First-principles data

According to WC, orthorhombic ordered In0.25Ga0.5Al0.25P0.5As0.5 (Fmm2) (remark: doubtful: it includes the strain energy of another functional's geometry) has a ΔE_mix vs. Fmm2 Ga3AlP2As2 and Fmm2 In3AlP2As2 of 8.482 meV per atom.